First-principles data

Q: What does GGA-PBEsol give for AuNaSn in Pnma, orthorhombic (after r2SCAN structural relaxation, unit cell with b < a < c)?
A: The average Fermi velocity is 7.88 ×10⁵ m/s.